α-cristobalite SiO2(101) surface with 4.9 single silanol groups per nm², O atom (in C6H13O3V; bonded to C and V) of the adsorbed product of the step O-VO(OiPr)2* + H → O-VO(OiPr)(OCMe2)* + H2 (earlier: VO(OiPr)3 binds at O-H and loses OiPr as iPrOH), adsorbate coverage of 0.61 per nm²; r2SCAN ΔSCF on r2SCAN+rVV10 geometries (remark: not checked against measurements; the product may have lower forms); initial-state part of the O 1s shift (relative to O bonded to C and V in gaseous VO(OiPr)3): 1.56 eV